DFT results

formula, symmetry, system, method, remark, result
CoRu3, P-6m2, (10-11) surface plane, r²SCAN, -, surface energy 2.9 J/m^2
LiNiO4Sb, Imma, (100) surface plane, r²SCAN, -, surface energy 1.2 J/m^2
Ag4Al8Cu4OTe15, P1, (1-21) surface plane, r²SCAN, -, surface energy 0.4 J/m^2
PRu2, Pnma, -, r²SCAN, -, net magnetic moment μ 0.0 Bohr magnetons per atom
L21 MgNi2Sn, -, "(110) surface plane, no spin", r²SCAN, -, surface energy 1.1 J/m^2
HgN3, P21/c, -, r2SCAN+rVV10, -, volume 16 Å³ per atom
Ge2TcSi21O48, P1, -, r²SCAN, -, volume 13 Å³ per atom
C2Ti2V, R-3m, (0001) surface plane, r²SCAN, -, surface energy 1.9 J/m^2
Mg5CdS6, C2/m, -, HSE06, -, computed minimum direct band gap 3.09 eV; computed band gap including spin-orbit coupling 3.07 eV
Ca2N3P, Cmce, "gap: HSE06, wavelength: 589, thickness: 500", "r2SCAN with independent particles and HSE06's gap, where absorption reaches 1 per μm", "by direct transitions alone, 0.23 eV above the indirect gap", photon energy at α = 1 × 10⁴ cm⁻¹ 4.13 eV
KNb4O6, P4/mmm, (001) surface plane, RPBE, -, RPBE-calculated adsorption energy E_ads for CO -0.626 eV
NbNiAs, Pnma, -, r2SCAN+rVV10, -, shear elastic modulus 82 GPa; elastic modulus (E) 217 GPa
B6Ni21Sn2, Fm-3m, -, r²SCAN, -, maximum atomic magnetic moment μ_max 0.63 Bohr magnetons; magnetisation μ_0M 0.06 T; magnitude of the spin polarisation of the Fermi-level density of states 15 %; E(lowest non-FM order) − E(FM) 24 meV per magnetic atom
ordered Hg0.125Zn0.875InPS, P1, (010) surface plane, r²SCAN, -, surface energy 0.7 J/m^2
Al9Co4Zr11, Cmmm, -, r²SCAN, -, maximum atomic magnetic moment μ_max 0.97 Bohr magnetons; magnetisation μ_0M 0.00 T; magnitude of the spin polarisation of the Fermi-level density of states 0.00 %; E(lowest non-FM order) − E(FM) -29 meV per magnetic atom
SmCoAsO, P4/nmm, -, r²SCAN, -, volume 16 Å³ per atom